At the HISS level, interstitial Ru in monoclinic HfO2 in P21/c (net spin 1 μB at charge +1 and 0 μB at charge 0) (remark: such values missed their lab check) shows a relaxation energy in charge state +1, from the equilibrium geometry of charge state 0 of 0.95 eV, a S (q = +1, from the q = 0 geometry) of 25, an effective phonon energy at charge +1, +1/0 configuration coordinate of 30 meV, a relaxation energy in charge state 0, from the equilibrium geometry of charge state +1 of 0.97 eV, a S (q = 0, from the q = +1 geometry) of 26 and an effective phonon energy at charge 0, +1/0 configuration coordinate of 31 meV.